| formula | space group | system | method | theoretical band gap [eV] |
|---|---|---|---|---|
| PdAuIn2 | P4/mmm | (110) surface, 9.4 Å film | HSE06 | 0.00 |
| Mg3SeTe2 | Cc | - | HSEsol | 3.02 |